| formula | symmetry | case | method | calculated smallest valence-to-conduction band gap at the same k-point [eV] |
|---|---|---|---|---|
| InAl₄P₅ | I-4 | - | HSE06 | 2.812 |
| Bi4As2Se3 | P-3m1 | -3% uniaxial strain along [1-100], other dimensions held | optB86b-vdW | 0.332 |